Calculated properties

Crystal, Symmetry, Method, "Sizes of spin moments (with spin-orbit coupling, Cm) [μB]"
Cm3AsS2, Immm, r2SCAN meta-GGA, 6.55